Calculated properties

At the the study of doping limits (r²SCAN, against HSE06's band edges) level, Li₂Mg₃Ge₂Se₈ (space group P2₁/m) shows an n-type dopability limit below the conduction-band minimum (CBM) of 1.67 eV.
According to the study of doping limits (r²SCAN, against HSE06's band edges), MgAu2SnO4 (space group C2/c) has an n-type dopability limit below the conduction-band minimum (CBM) of 1.06 eV and a p-type pinning energy relative to the VBM of -1.27 eV.
According to the study of doping limits (r²SCAN+rVV10, against HSE06's band edges), gallium selenide (GaSe₂) (space group P1̄) has an n-type dopability limit below the conduction-band minimum (CBM) of 0.89 eV.
According to the study of doping limits (r²SCAN+rVV10, against HSE06's band edges), C₃S₂ (space group Cmce) has an n-type dopability limit below the conduction-band minimum (CBM) of 1.53 eV.